DFT results

HSE06+D3(BJ) predicts that Ga6Se5S (P3m1) (+2.4% uniaxial strain along [1-100]) (remark: without LO-TO splitting) has a maximum zone-center phonon frequency (no LO-TO splitting) of 334 cm-1.

DFT (PBEsol) gives ZnPt2Sc (I4/mmm) (-0.75% uniaxial strain along [100]) a cell volume per atom of 15.3 Å³ per atom.

DFT (PBEsol) gives Mg2Y3Li (P4/mmm) a theoretical band-gap energy of 0.00 eV.

HSE12s predicts that In2GaZnAu4Ba2 (C222) (+2% biaxial strain in the (001) plane) (remark: doubtful) has a density of states within about 0.2 eV of the Fermi energy of 0.469 states/eV per atom.

DFT (PBEsol) predicts that MoVSi3Ge (Cm) has a cell volume per atom of 13.3 Å³ per atom.

r²SCAN+SOC gives Ga2Zn2VZrHf2 (C222) a cell volume per atom of 16.9 Å³ per atom.

WC predicts that ZrNiGe (P63mc) has a density of states within about 0.2 eV of the Fermi energy of 0.268 states/eV per atom.

PET-OMAD-S (machine-learned potential) gives AgCd2GaTe4 (I-42m) (-0.5% biaxial strain in the (001) plane) an energy relative to the unstrained structure of 0.235 meV/atom and an average in-plane normal stress (+ tensile, − compressive) of -0.237 GPa.